DFT results

- Co₃Be₂Ge (space group P3̄m1, no. 164): r2SCAN meta-GGA real part of the dielectric function at 633 nm -2.3, absorptive part ε_2 of the complex permittivity for 633 nm light 21
- Ta₂Mn₃Co (space group R3̄m, no. 166): r2SCAN meta-GGA single-crystal elastic constant C11 342 GPa, single-crystal elastic constant C12 93.0 GPa, single-crystal elastic constant C13 102 GPa, single-crystal elastic constant C33 400 GPa, single-crystal elastic constant C44 130 GPa, single-crystal elastic constant C14 18.6 GPa
- Cs₃La₂ScSe₆ (space group C2/m, no. 12): r²SCAN+rVV10 NN Sc–Se separation 2.78 Å, NN La–Se separation 3.01 Å, NN Cs–Se separation 3.54 Å
- La6Sn2AsTe3 (space group C2/m): r²SCAN+rVV10 orbital-resolved DOS at E_F for La 5d (eV⁻¹ per La atom) 0.34, orbital-resolved DOS at E_F for La 4f (eV⁻¹ per La atom) 0.048, orbital-resolved DOS at E_F for Sn 5s (eV⁻¹ per Sn atom) 0.001, orbital-resolved DOS at E_F for Sn 5p (eV⁻¹ per Sn atom) 0.14, orbital-resolved DOS at E_F for As 4s (eV⁻¹ per As atom) 0.001, orbital-resolved DOS at E_F for As 4p (eV⁻¹ per As atom) 0.038
- Rb₂NaZn₂F₇ (space group I4/mmm, no. 139): r2SCAN meta-GGA electron DOS effective mass 0.49 m0, conduction band effective density of states N_c at 300 K 8.6e+18 per cm³, gap to the next-higher conduction band 1.62 eV, hole effective mass 2.6 m0, hole density-of-states effective mass 14 m0, effective DOS N_v (T = 300 K) 1.4e+21 per cm³
- La₄YPd₁₅ (space group P4/mmm, no. 123): r2SCAN meta-GGA d_NN(Pd–Pd) 2.89 Å, NN Y–Pd separation 2.89 Å, NN La–Pd separation 2.96 Å
- Bi2Ge3S6 (space group R3m): r²SCAN+rVV10 orbital-resolved DOS at E_F for Bi 6s (eV⁻¹ per Bi atom) 0.003, orbital-resolved DOS at E_F for Bi 6p (eV⁻¹ per Bi atom) 0.24, orbital-resolved DOS at E_F for Ge 4s (eV⁻¹ per Ge atom) 0.058, orbital-resolved DOS at E_F for Ge 4p (eV⁻¹ per Ge atom) 0.047, orbital-resolved DOS at E_F for S 3p (eV⁻¹ per S atom) 0.14
- CoRuZnSn (space group F4̄3m, no. 216): r2SCAN meta-GGA modulus of rigidity 77.1 GPa, tensile modulus 200 GPa, Poisson's ratio 0.30, mass density 9.99 g/cm3, bulk modulus 163 GPa, universal elastic anisotropy (A_U) 0.46
- Ti₂MoSi (space group P4/mmm, no. 123): r2SCAN meta-GGA ⟨V_Bader⟩(Ti) 10.2 Å^3, ⟨V_Bader⟩(Mo) 19.6 Å^3, ⟨V_Bader⟩(Si) 19.8 Å^3
- KNaCmNbO₅ (space group P4/nmm, no. 129): r2SCAN meta-GGA electron mass m* in the basal (ab) plane 0.89 m0, electron effective mass along the c axis 1.6 m0
- Mg₂HfPd₃ (space group Cmmm, no. 65): r2SCAN meta-GGA formation enthalpy -0.72 eV/atom
- C₁₈H₂₀CdN₆O₈ (space group P1̄, no. 2): r²SCAN+rVV10 number of 4d electrons per cadmium atom in filled states 10, Cd 4d-band center vs. VBM (occupied states) -6.32 eV, number of 2p electrons per carbon atom in filled states 2.7, C 2p-band center vs. VBM (occupied states) -4.88 eV, number of 2p electrons per oxygen atom in filled states 4.9, O 2p-band center vs. VBM (occupied states) -3.38 eV
- Ag3TaTe4 (space group P-43m): r²SCAN+rVV10 number of 5p electrons per tellurium atom in filled states 4.5, Te 5p-band center vs. VBM (occupied states) -2.64 eV
- Y₃Al₂Ge₄ (space group C2/m, no. 12): r2SCAN meta-GGA number of 4p electrons per germanium atom in filled states 3.1, occupied Ge 4p band centre relative to E_F -2.95 eV
- CoPO₃F·3H₂O (space group P1̄, no. 2): HSE06 hybrid DFT magnitude of the largest Co magnetic moment within atomic spheres 2.67 Bohr magnetons
- LiTaFeGe (space group F4̄3m, no. 216): r2SCAN meta-GGA average Li Bader charge 0.82 e, average Ta Bader charge 0.84 e, average Fe Bader charge -0.85 e, average Ge Bader charge -0.80 e
- Ba3Zn5 (space group C2/m): r2SCAN meta-GGA average Ba Bader charge 1.03 e, average Zn Bader charge -0.62 e
- Ba6TeSe5 (space group C2/m): HSE06 hybrid DFT calculated direct band gap 2.89 eV, calculated electronic band gap E_g with SOC included 2.47 eV, calculated lowest direct energy gap with spin–orbit effects 2.70 eV
- Cs₃KNp₂Se₆ (space group C2/m, no. 12): r²SCAN+rVV10 calculated band gap E_g 0.91 eV
- ScTa₂B₆ (space group P6/mmm, no. 191): r2SCAN meta-GGA ρλ along the worst axis 10.5 ×10⁻¹⁶ Ω m²
- In₂TiF₆ (space group P3̄m1, no. 164): HSE06 hybrid DFT calculated direct band gap 3.55 eV, calculated electronic band gap E_g with SOC included 3.54 eV
- TiZn₃ (space group P6₃/mmc, no. 194): r2SCAN meta-GGA number of 3d electrons per titanium atom in filled states 3.5, occupied Ti 3d band centre relative to E_F -1.51 eV, number of 3d electrons per zinc atom in filled states 10, occupied Zn 3d band centre relative to E_F -7.54 eV
- Li3CuO2F2 (space group Cmmm): r2SCAN meta-GGA calculated band gap E_g 1.20 eV
- Zr₃CuO (space group Cmcm, no. 63): r2SCAN meta-GGA formation enthalpy -1.28 eV/atom